Calculated properties

MoAl2Ba3O9 (space group P-3m1, trigonal) by PBEsol -> average volume per atom 12 Å³/atom
Cs3SO4Cl (space group P-43m, cubic) by HSE06 -> average volume per atom 29 Å³/atom
RuRbKO2Cl4 (space group I-4m2, tetragonal) by r2SCAN -> average volume per atom 25 Å³/atom
CuLiNi4 (space group P2/m, monoclinic) by PBEsol -> average volume per atom 11 Å³/atom